Within PBEsol, the (11-20) La2MgNbO6 surface in R-3, No. 148 (thickness t = 11.4 Å) is found to have an ionization energy of 3.4 eV.
the (110) wolframite-type O4ScTa surface (thickness t = 7.3 Å) was studied in TASK, where its ionization energy equals 6.9 eV.
The (110) surface of Sc2CrF8 in C2/m (15.3 Å film) was studied in HSE06, where its ionization energy equals 7.3 eV.
the (010) BiCsRbTl surface in Imm2, No. 44 (thickness t = 9.4 Å) was studied in HSE06, where its ionization energy equals 2.3 eV.
Within HSE06+D3(BJ), a sheet of ErSeI in Pmmn (2 layers) (remark: not the ground state) is found to have an ionization energy of 6.8 eV.
Within PBEsol, a (100)-cut slab of AsCuGa2Te2 (≈10-Å-thick layer, indices in the ordered crystal's lattice basis) is found to have an ionization energy of 4.1 eV.
Within PBEsol, the (110) surface of cubic BaF2 in Fm-3m (4.3 Å film) is found to have an ionization energy of 6.9 eV.
The (001) surface of Y2HfO5 in Cmcm (16.1 Å film) was studied in HSE06@PBE, where its ionization energy equals 5.6 eV.